{"formula": "HfO2 + 12.5 at.% Cr (cation basis), orthorhombic Pbca, antipolar, with 3.12% of O sites empty to balance the dopant charge", "case": "fully relaxed, single Hf28Cr4O62 SQS", "xc": "r2SCAN+rVV10", "Bader charge of Cr (average) [e]": 1.87, "Bader charge of Hf (average) [e]": 2.72, "Bader charge of O (average) [e]": -1.35}